We ran SG4 on Hg on the Cd site in tetragonal ordered Mg₀.₅Cd₀.₂₅Zn₀.₂₅S (I4̄2m, no. 121) (1 of 5 replaced) and found that its calculated maximum gap around the Fermi energy is 2.169 eV and its calculated energy of the lowest unoccupied state relative to the highest occupied state is 2.169 eV.

We ran HSEsol on a (311)-oriented surface of cubic uranium trisilicide (USi₃) (Pm3̄m, no. 221) (12.0 Å thick layer) and found that its work function is 4.13 eV.

When the cubic Ta₄SiSe₈ (001) surface (F4̄3m, no. 216) (15.5 Å thick layer) is calculated with LDA, the work function is 4.42 eV.

When Fe on the Ru site in cubic Sr₂RuNbO₆ (Fm3̄m, no. 225) (1 of 4 replaced) is calculated with PBEsol+DMFT, the long-time d-shell moment in the paramagnet (maximum over sites) is 4.680 μB and the maximum instantaneous local moment of a d shell is 4.711 μB.